DFT results

InTa3(1 1 0) surface in P4/mmm, No. 123, film thickness 4.8 Å / DFT (PBEsol) (remark: doubtful) / density of electronic states g(E) within roughly 0.2 eV on either side of the Fermi level: 1.195 states/eV per atom
CoIn2, (101) slab, film thickness ~8 Å / DFT-LDA / density of electronic states g(E) within roughly 0.2 eV on either side of the Fermi level: 0.894 states/eV per atom
MoNi2Pt(1 0 0) surface in I4/mmm, No. 139, film thickness 5.6 Å / HSE06 hybrid DFT / density of electronic states g(E) within roughly 0.2 eV on either side of the Fermi level: 0.548 states/eV per atom
In5NiRh4(1 1 0) surface in P4/mmm, No. 123, film thickness 6.6 Å / HSEsol (remark: doubtful) / density of electronic states g(E) within roughly 0.2 eV on either side of the Fermi level: 0.355 states/eV per atom